Simulation summary

When HfTi2VO8 in P2 is calculated with LDA (remark: doubtful), the electronic density of states near the Fermi level (within about 0.4 eV) is 0.276 states/eV per atom and the spin polarization around the Fermi energy is 78.93 %.
We ran rev-vdW-DF2 on Pb2BiVO6 in P4/mmm (at a pressure of 12 GPa) (remark: not the ground state; doubtful) and found that its total density of states (TDOS) at EF is 0.347 states/eV per atom.
We ran r2SCAN on Au3PdCu4Sn4 in Amm2 (remark: doubtful: it includes the strain energy of another functional's geometry) and found that its enthalpy of formation is -0.12 eV/atom.
We ran GFN1-xTB (tight binding) on InGaPAs in R3m ((0001)-plane biaxial strain: -2.4%) and found that its lowest zone-center optical phonon frequency (negative if imaginary) is 30.69 1/cm.
We ran CHGNet 0.3.0 (machine-learned potential) on Ni and found that its energy relative to the body-centred cubic (bcc) structure is -76.98 meV/atom.
When CuAu-ordered Ga2SbAs in P-4m2 (-1.6% biaxial strain in the (110) plane) is calculated with SCAN, the cell volume per atom is 25.2 Å³ per atom.
When TiBiFe2O6 in R3 (uniaxial strain ε = -1.5% along [11-20]) is calculated with PBE (remark: doubtful: the cells may differ in a second way, such as a distortion that only some of them made, so their differences needn't come from the stated change), the ⟨ε⊥⟩ is 0.738 %.
When cubic Laves phase ZrV2 is calculated with AM05, the electronic density of states near the Fermi level (within about 0.2 eV) is 1.889 states/eV per atom.
We ran PBEsol+SOC on MgCu2-type SrAl2 in Fd-3m and found that its electronic density of states near the Fermi level (within about 0.2 eV) is 0.510 states/eV per atom.
When In2AlAsSb2 in P3m1 (biaxially strained by +3% in the (0001) plane, cell otherwise fixed) is calculated with HSE06 (remark: doubtful: the gap is so narrow that the bands may be crossed or inverted), the calculated Eg is 0.07 eV.
When HgZnTe2 in P-4m2 (fixed CdZnTe2 cell) is calculated with PBE, the average nearest-neighbor distance is 2.733 Å and the average Hg-site bond length (4 nearest neighbors) is 2.854 Å.
When K3PdCoO4 in Cmcm is calculated with PBE+U, the maximum site-projected spin moment is 1.850 μ_B.
When HfNbO4 in P4/mmm is calculated with MACE-MPA-0 (machine-learned potential), the lowest zone-center optical phonon frequency (negative if imaginary) is -167.4 1/cm.
We ran PET-OMAD-S (machine-learned potential) on InGa3Al4N8 in Cm (uniaxial strain ε = +0.5% along [001]) and found that its E_strained − E_unstrained is 0.227 meV/atom and its uniaxial normal stress (compression negative) is 1.289 GPa.
We ran rev-vdW-DF2 on WMo3O12 in Pm (uniaxial strain ε = +1.2% along [100]) and found that its unit-cell parameter a is 3.915 Å, its cell length b is 3.714 Å, its unit cell dimension c is 14.09 Å, its mass density is 5.380 g/cm^3, its average nearest-neighbor distance is 1.777 Å and its shortest W–neighbor distance in the first coordination shell is 1.712 Å.
When ScInAl2O6 in R3 is calculated with PBEsol, the me* is 0.38 m_0.